DFT results

compound  symmetry  system  method  result
InAlO3  R32  +1.6% biaxial strain in the (11-20) plane, other dimensions held  DFT-PBEsol  average nearest-neighbor distance 1.989 angstrom; shortest center-to-vertex distance in the Al coordination polyhedron 1.934 angstrom; maximum distance from Al to its first-shell neighbors 2.011 angstrom
NiCu7  C2/m  +2.4% biaxial strain in the (001) plane, other dimensions held  DFT-PBEsol  average nearest-neighbor distance 2.528 angstrom; shortest center-to-vertex distance in the Cu coordination polyhedron 2.525 angstrom; maximum distance from Cu to its first-shell neighbors 2.608 angstrom
Ge3N4  P31c, #159  (0001) plane strained biaxially by +1%, remaining dimensions unchanged  DFT (LDA)  average nearest-neighbor distance 1.830 angstrom; shortest center-to-vertex distance in the N coordination polyhedron 1.824 angstrom; maximum distance from N to its first-shell neighbors 1.847 angstrom
BiCsO2  C2/c, #15  using the RbBiO2 cell parameters  DFT-PBE  average nearest-neighbor distance 2.308 angstrom; average Cs-site bond length (6 nearest neighbors) 3.035 angstrom
CGa2O  P3m1, #156  ε = -1.5% along [11-20], all other strain components zero  DFT-PBEsol  average nearest-neighbor distance 1.958 angstrom; shortest center-to-vertex distance in the O coordination polyhedron 2.028 angstrom; maximum distance from O to its first-shell neighbors 2.105 angstrom
LaMg4NaSb4  P2/m, #10  using the NaMg4LaBi4 cell parameters  DFT-PBEsol  average nearest-neighbor distance 2.966 angstrom; average Sb-site bond length (7 nearest neighbors) 3.095 angstrom
Bi2Se3  -  two-dimensional structure, biaxial in-plane strain ε = +2%  DFT-PBE  average nearest-neighbor distance 2.940 angstrom; thickness d from the bottommost to the topmost atom 6.890 angstrom; shortest center-to-vertex distance in the Se coordination polyhedron 2.894 angstrom; maximum distance from Se to its first-shell neighbors 3.123 angstrom
Pt3Cd4  C2/m  on the lattice of Ni3Cd4  DFT-PBE  average nearest-neighbor distance 2.597 angstrom; mean first-shell distance ⟨R⟩ for the Pt site 2.703 angstrom